{"compound": "pristine tungsten (110) substrate", "system": "N atom (bonded to 2 C and Si, and to W of the surface; one of 2 alike) of intact adsorbed SiMe2(NMe2)2, adsorbed at a surface density of 0.88 × 10¹⁴ per cm²", "method": "r2SCAN ΔSCF on r2SCAN+rVV10 geometries", "remark": "not checked against measurements; at best metastable, as a reacted form is lower", "N 1s XPS chemical shift vs. N bonded to 2 C and Si in BDMADMS vapor with the adsorbate-free surface's work function added [eV]": 1.13, "initial-state part of the N 1s shift (relative to N bonded to 2 C and Si in gaseous SiMe2(NMe2)2, after adding the adsorbate-free surface's work function) [eV]": 3.55, "final-state (screening) part of the N 1s shift (relative to N bonded to 2 C and Si in gaseous SiMe2(NMe2)2, after adding the adsorbate-free surface's work function) [eV]": -2.42}
{"compound": "the aqueous oxidation of the Si-Ge bond of Si(OSiH3)(GeH3)2-GeH3 (a cluster model of SiGe under its native oxide) by peracetic acid", "system": "3 further explicit waters, etchant at 1 mol/L, one-step oxidation", "method": "PBE0-D3(BJ)/SMD//B3LYP-D4", "remark": "this method missed its lab check; ωB97M-V's barriers for Ge and SiGe are far above those from measured etch rates", "largest free energy barrier at 25 °C measured from the reactants or any preceding minimum [kJ mol⁻¹]": 89.9, "log10 of the per-bond transition state theory rate in s⁻¹ at 25 °C in 1 M etchant": -3.0}
{"compound": "alpha-Al₂O₃", "space_group": "R3̄c, rhombohedral", "system": "complex of a chlorine-for-oxygen substitution and a vacant aluminum site (Cl_O–Va_Al), charge +1, spin 1/2, about C1 symmetry, nucleus: O with 3 Al at 1.78 to 1.87 Å, 4.3 Å from the atom with the most spin", "method": "HSE06", "remark": "the ground state is unsure", "¹⁷O A-tensor eigenvalue of smallest magnitude [MHz]": -1.80, "¹⁷O A-tensor eigenvalue of intermediate magnitude [MHz]": -1.95, "¹⁷O A-tensor eigenvalue of largest magnitude [MHz]": -15.1, "core spin-polarisation contribution to A_iso(¹⁷O) [MHz]": 3.48}
{"compound": "one Li atom on free-standing monolayer 1H-WSe2 with two neighbouring empty Se columns", "method": "HSE06+rVV10 on r2SCAN+rVV10 geometries", "remark": "the same calculation in r2SCAN+rVV10 missed its lab check", "−ΔE_ads at the most stable site, relative to the free atom [eV]": 2.77, "transition-state energy for penetration relative to the free atom [eV]": -1.51, "energy relative to an adatom on the pristine sheet at its deepest site [eV]": -1.59, "transition-state energy of through-layer migration, adatom on the pristine layer as reference [eV]": -0.33}